First-principles data

Task: estimate the scalar-relativistic r2SCAN result for an isolated Ni⁰–Ru⁰ atom pair (lowest of the calculated electronic states).
Answer: highest occupied orbital energy (0.7 Å apart) -4.51 eV, highest occupied orbital energy (0.8 Å apart) -4.56 eV, highest occupied orbital energy (0.9 Å apart) -4.62 eV, highest occupied orbital energy (1 Å apart) -4.58 eV, highest occupied orbital energy (1.1 Å apart) -4.47 eV and highest occupied orbital energy (1.2 Å apart) -4.32 eV